Simulation summary

## dirubidium uranium hexafluoride in No. 189
LDA+U results
net magnetic moment μ: 0.22 μB per atom

## Hf6CN2 in P-31m, -1.5% biaxial strain in the (10-10) plane, other dimensions held
DFT (r2SCAN) results
avg. NN distance rNN: 2.232 angstrom
min. C–1NN distance: 2.239 angstrom
longest C bond length in the first coordination shell: 2.262 angstrom

## SrCaMgPAs in No. 36, biaxially strained by +1.2% in the (100) plane
DFT (r2SCAN) results
strain-induced change in total energy: 1.902 meV per atom
mean in-plane stress (negative in compression): 1.033 GPa

## Y2FeC2 in No. 12, biaxially strained by -1.5% in the (001) plane
DFT (r2SCAN) results
DOS within ~0.2 eV of EF: 0.550 states/eV per atom
spin polarization near the Fermi level: -14.11 %
largest on-site spin moment: 1.388 Bohr magnetons